1. WCr2P3 (P-6m2): rVV10 density of states within about 0.4 eV of the Fermi level 0.544 states/eV per atom